Calculated properties

Calculations on Sm₂Rh₃Ga₉ (Cmcm) with r²SCAN (remark: 4f moments left out) yield a net magnetic moment μ of 0.0 μB/atom.
With Boltzmann equation in r2SCAN, we obtain for Cu₄TiSe₄ (P4̄3m) (temperature: 300) an average lattice thermal conductivity at room temperature (r2SCAN) of 3.37 W/(m K), a lattice thermal conductivity along the least conductive direction at room temperature (BTE, r2SCAN) of 3.37 W/(m K), a ratio of largest to smallest principal lattice thermal conductivity at room temperature from the phonon Boltzmann equation at the r²SCAN level of 1.00, an average relative linewidth ⟨Γ/ω⟩ at room temperature from the r2SCAN phonon Boltzmann equation of 3.20 % and a fraction of the phonon thermal conductivity carried by interband tunneling at room temperature (r2SCAN BTE) of 3.11 %.
Calculations on CsSbTeO₆ (0 1 1) (Imma) with r²SCAN yield an E_vac − E_VBM of 4.1 eV.
Calculations on TbFeGe (P4/nmm) with r²SCAN yield a volume per atom of 19 Å³ per atom.
Calculations on Fe₄CoSi (P4/mmm) with r²SCAN yield a net magnetic moment μ of 0.0 μB/atom.
With r2SCANh, we obtain for PbGa₂O₄ (Ama2) a theoretical energy band gap of 4.7 eV.
With r2SCAN+rVV10, we obtain for Ba2ZnAs2 (Ibam) a volumetric mass density of 5.39 g/cc, a decomposition energy (negative if stable) of -57 meV/atom and a cohesion energy of 3.62 eV/atom.
Calculations on ZrNi₂Al₅ (1 0 1) (I4/mmm) (spin polarisation off) with r2SCAN+rVV10 yield a γ_surf of 2.0 J m-2.
Calculations on SrCa₅O₆ (C2/m) (temperature: 600, mass of: Sr, mass: 40.1) with Boltzmann equation in the hybrid HSE06, with Sr's mass set to 40.1 yield a 4ph share of the total scattering rate of heat-carrying phonons at 600 K (HSE06 phonon BTE, mass substitution on one element) of 17.6 %, a Λ50% of κL accumulation (600 K, BTE, HSE06, one element's mass changed) of 13.0 nm, a κ_lat(600 K) along the a axis from the BTE with HSE06 force constants and mass substitution on one element of 5.89 W/(m K), a HSE06 phonon thermal conductivity in the b direction at 600 K from Boltzmann transport theory with one element's mass artificially altered of 5.28 W/(m K) and a κph parallel to c at 600 K from the Peierls–Boltzmann equation at the HSE06 level, with one element assigned a different mass of 6.06 W/(m K).
Calculations on BiSbTe₂ (P3m1) with rev-vdW-DF2 yield a volumetric mass density of 7.09 g/cc, a decomposition energy (negative if stable) of 42 meV/atom and a density of states at the Fermi energy of 0.02 per eV per atom.
Calculations on Tl₂Cu₂SnS₄ (Ibam) with phonons at Γ and the response to a field (r2SCAN+rVV10) yield an effective polar optical phonon energy ħω_po of 12 meV.
With r²SCAN, we obtain for ordered Mg₀.₇₅Zn₀.₂₅Se (Pmn2₁) a volume per atom of 25 Å³ per atom.
Calculations on ScCoRu (Imma) with PBEsol yield a bulk modulus of 187 GPa.
With r²SCAN, we obtain for Zn₂Sn₃O₈ (P4₃32) an enthalpy of formation of -1.8 eV/atom.
With perturbation theory (r2SCAN), we obtain for CdBe₂Se₃ (Cmc2₁) (temperature: 900, bands: hse06, carriers: electrons, doping: 19) a clamped-ion permittivity ε∞ used for AMSET transport calculations of 6.0.
Calculations on BaAl₄ (I4/mmm) with r²SCAN yield an rms Fermi velocity of 7.46 10⁵ m/s, an ωp,a of 4.43 eV, an intraband plasma frequency for b-axis polarisation of 4.43 eV and a c-axis plasma frequency of 2.25 eV.